First-principles data

GaN (wurtzite), Zn content 8.33% and Ti content 8.33% of cation sites, (0001) film, biaxial strain ε = +2%, one quasi-random cation arrangement in a Ga40Zn4Ti4N48 cell
functional: GGA-PBEsol
remark: not checked against measurements
basal-plane static dielectric constant at fixed strain: 11.80
ε_zz (static, z ∥ c) at constant strain: 13.73

Cu_4/CH3–Si(111) (one CH3 on each top-layer Si atom), lowest total energy among the structures sampled, no cluster-surface reaction
functional: r²SCAN+rVV10
remark: this method missed its lab check; an atom lies within the surface; includes the cost of raising sunken adatoms to the surface
energy gain per atom on clustering of isolated adatoms (positive if clustering is favorable): -0.31 eV

amorphous indium gallium oxide (1:2 In:Ga) with one O replaced by F, O site originally coordinated by Ga (1.83 Å) and two In (2.06 and 2.15 Å)
functional: r²SCAN
remark: a learned potential made the glass; not checked against measurements; one site in one model
reaction energy E_r for occupying the vacant O site from ½F2 (charge state going from 0 to +1, electron chemical potential at the CBM, negative if downhill): -3.89 eV
reaction energy E_r for occupying the vacant O site from ½F2 (charge state going from +2 to +1, electron chemical potential at the CBM, negative if downhill): -3.78 eV

wurtzite-type ZnO containing Ga at 8.33% of cation sites and charge-balancing cation vacancies at 4.17% of cation sites, zero stress, one Zn42Ga4O48 special quasirandom structure (SQS)
functional: HSE
remark: the same calculation in r2SCAN+rVV10 missed its lab check
ε_xx^∞ (x ⊥ c): 3.63
electronic contribution-only relative permittivity ε_∞,33, 3 ∥ c: 3.68

wurtzite GaN with Ca on 12.5% of the cation sites and compensating vacancies on 4.17% of the N sites, stress-free, one quasi-random Ga42Ca6N46 cell, single domain
functional: r²SCAN+rVV10
remark: not checked against measurements; the gap is narrow, which makes responses unsure
piezoelectric stress coefficient e33: 1.32 C/m2
piezoelectric stress coefficient e31: -0.32 C/m2
piezoelectric stress coefficient e15: -0.36 C/m2
e31,f: -0.75 C/m2

organosilicate glass (SiCOH) with CH3/Si = 2/3 (Si27C18O45H54 model), reaction Si-O + HF → Si-F + H-O of one molecule with one Si-O bond, for one representative 1.63 Å Si–O bond, attacked Si coordinated by 3 O and 1 C, leaving O by 2 Si, Si–O–Si angle 148°
functional: PBE0-D3(BJ) on r²SCAN+rVV10 geometries
remark: not checked against measurements; the glass is a bond-switching model
pre-reactive complex energy relative to the separated reactants (free molecule and empty glass): 0.40 eV

gaseous AsCl2Br⁺, doublet, cation of: bromodichloroarsine
functional: ωB97X-D3(BJ)
ω_1 (harmonic, 6 modes in ascending order): 123 cm-1
ω_2 (harmonic, 6 modes in ascending order): 142 cm-1
ω_3 (harmonic, 6 modes in ascending order): 172 cm-1
ω_4 (harmonic, 6 modes in ascending order): 336 cm-1
ω_5 (harmonic, 6 modes in ascending order): 475 cm-1
ω_6 (harmonic, 6 modes in ascending order): 497 cm-1

fifth transition state in the aqueous cleavage of the Si-N bond of Si(NH2)F2-N(SiH3)2 (a cluster model of silicon nitride) by HF2⁻, 3 further explicit waters, etchant at 1 mol/L, associative path; at this point: 2 H transfers
functional: ωB97M-V/SMD//B3LYP-D4
Si-N Wiberg bond order (bond to the leaving group): 0.52
net atomic charge of the silicon centre from intrinsic atomic orbitals: 1.89 e
IAO partial charge of the leaving nitrogen atom: -1.22 e

gas-phase ion-pair formation e⁻ + InMe(NH3) → In(NH3)⁺ + CH3⁻ + e⁻
functional: B2GP-PLYP-D3(BJ)//ωB97X-D3(BJ)
remark: not checked against measurements
thermodynamic energy threshold E_thr at 0 K: 7.14 eV

amorphous Si3N4 surface with 4.3 NH2 nm⁻² and 4.3 NH nm⁻², reaction N-H* + RuO4 → N-RuO3(OH)*, 1.16 nm² surface unit cell, gas-phase pressure of 10 Pa
functional: transition-state theory on r²SCAN+rVV10
remark: this method missed its lab check on sticking probabilities; a lower path may exist; a spin crossing wasn't calculated; an electron probably moves on adsorption; its edge-sharing tetrahedra may be unusually reactive; its electronic state is in doubt; one patch of a glass that a learned potential made; the slab has a lower form; with estimated vibrations
log10(A / s⁻¹) for the reaction from the adsorbed state at 250 °C: 13.8
lg(k/s⁻¹) for the reaction starting from the adsorbed state, 250 °C: 2.2

reaction Ir(MeCp)* + O* → Ir(cyclo[C(CH2)CHCHCHCH])* + OH* on Ir(211)
functional: r²SCAN+rVV10//rev-vdW-DF2
remark: the same calculation in rev-vdW-DF2 missed its lab check
E_act vs. separately adsorbed reactants: 1.23 eV

aqueous cleavage of the Si-N bond of Si(NH2)2F-NHSiH3 (a cluster model of silicon nitride) by water (helped by NH4⁺), plus 3 explicit H2O, etchant conc. 1 M, proceeding associatively
functional: ωB97M-V/SMD//B3LYP-D4
remark: this method missed its lab check
free energy of the pre-reaction complex with respect to the isolated reactants at 25 °C: 27.5 kJ/mol
free energy of the Si–O bond-forming transition state TS1 relative to the isolated reactants at 25 °C: 44.8 kJ/mol
relative Gibbs energy of intermediate 1 (adduct, 25 °C, separated reactants = 0): 36.0 kJ/mol
relative Gibbs energy of TS2 (hydrogen transfer, 25 °C, separated reactants as zero): 45.7 kJ/mol
Gibbs free energy change from the separated reactants to the second intermediate, an adduct, at 25 °C: 33.5 kJ/mol
ΔG‡ of TS3 (step with 2 H transfers) with respect to the separated reactants at 25 °C: 40.4 kJ/mol

reaction MoO(PhMe)* → Mo(PhMe)* + O* on Mo(110)
functional: RPBE//rev-vdW-DF2
remark: this method puts whole depositions too far uphill
ΔE_rxn (species adsorbed separately): -0.15 eV

first-order saddle point along the gas-phase silylation pathway from MoO2F2 + SiHCl3 to MoO2(SiCl3)F + HF, S = 0 pathway
functional: ωB97X-D3(BJ)
r_H–F (forming bond): 1.17 Å
Mayer bond index for the forming H-F bond: 0.42

clean ruthenium (0001) surface, reaction Ru(chd)(CO)3 → Ru(chd)(CO)2* + CO* (Ru(chd)(CO)3 = tricarbonyl(1,3-cyclohexadiene)ruthenium) at a full inhibitor layer of ethanol (bound by EtOH → C2H5O* + ½ H2; 5.7 per nm²), less one molecule per cell,, surface cell area 1.57 nm²
functional: rev-vdW-DF2//r²SCAN+rVV10
remark: not checked against measurements; the inhibitors move aside, over an unknown barrier
reaction energy to the adsorbed products, relative to the separated reactants: -2.13 eV

AlAs, silver interstitial defect
functional: G₀W₀@r²SCAN + r²SCAN relaxation energies
remark: a lower state may be missing; less sure for a partly filled d or f shell; not converged with the cell's size; not checked against measurements
E(1+/0) - E_VBM: 2.09 eV

buckled-dimer Si0.5Ge0.5(100)p(2×2) surface without adsorbates, Cl atom (bonded to Si of the surface) of reacted SiHCl3 (split into Cl2HSi (on Ge) and Cl (on Si)), adsorption density 0.82 nm⁻²
functional: r²SCAN ΔSCF on r²SCAN+rVV10 geometries
remark: its lab check passed, but had no case like this; one random arrangement of the alloy; other products may be lower
Cl 2p3/2 core ionization energy (relative to the vacuum level of the surface with no adsorbate, calibrated using one experimental peak): 203.92 eV

the gas-phase dissociative ionization e⁻ + SiMe3(OMe) → SiMe2(OMe) + CH3⁺ + 2 e⁻
functional: ωB97M-V//ωB97X-D3(BJ)
remark: not checked against measurements
thermodynamic energy threshold E_thr at 0 K: 13.80 eV

one vanadium atom on free-standing graphene with a six-atom hole (one ring) whose 6 rim atoms are replaced by nitrogen, at its landing site
functional: r²SCAN+rVV10
Bader effective charge of V, positive for electron loss: 1.32 e
Hirshfeld magnetic moment of V: 3.10 μ_B
total magnetic moment: 3 μ_B
nearest-neighbor V–N distance: 2.03 Å

Mo(PF3)6(ads) → Mo(PF3)5(ads) + PF3(ads) on Si-terminated t-MoSi2(112)
functional: optB88-vdW//rev-vdW-DF2
remark: the same calculation in rev-vdW-DF2 missed its lab check
forward activation barrier from the adsorbed reactant: 1.25 eV
E_TS − E(gas-phase reactant): 0.51 eV

gaseous La(NH2), name: amidolanthanum
functional: ωB97M-V//ωB97X-D3(BJ)
remark: not checked against measurements
IP_ad: 5.28 eV
EA (vertical): 0.31 eV
adiabatic electron affinity: 0.36 eV
anion VDE: 0.44 eV

a-InZnO (In:Zn = 1:2), Zn atom (bonded to 4 O; 3.43 Å from the defect) at interstitial H (charge -1; as H on metal; nearest metals Zn at 1.6 Å, Zn at 1.8 Å, Zn at 2.3 Å, Zn at 3.1 Å and In at 3.3 Å)
functional: HSE06 on r²SCAN geometries
remark: such values missed their lab check; a learned potential made the glass; usually not the lowest form at this charge; includes a lasting rearrangement of the glass
⁶⁷Zn NMR quadrupolar coupling parameter C_Q: 12.4 MHz

dried non-crystalline SiO2 with strained, surface-exposed Si and free OH at an areal density of 1.4 nm⁻², C atom (bonded to 2 H, N and C; one of 4 alike) of intact adsorbed Hf(NEtMe)4, adsorption density 0.69 nm⁻²
functional: PBEsol ΔSCF on r²SCAN+rVV10 geometries
remark: not checked against measurements; one small patch, and a learned potential made the glass; the surface is metastable, as it has a lower form; at best metastable, as a reacted form is lower
E_B(C 1s) − E_B(C 1s of C bonded to 2 H, N and C in gas-phase Hf(NEtMe)4): 0.14 eV

single C dopant replacing a host atom 2.2 Å under the Nb(110) surface, C moves off-site on relaxation
functional: rev-vdW-DF2
remark: this method missed its lab check on pure metals; metastable, as a structure with a displaced host atom lies over 1 eV lower
formation energy of substitutional C at the Nb site with respect to CH4(g) − 2 H2(g) and Nb(s): 3.00 eV
segregation energy relative to the equivalent site 4.6 Å below the surface (negative if this site is favored): 0.06 eV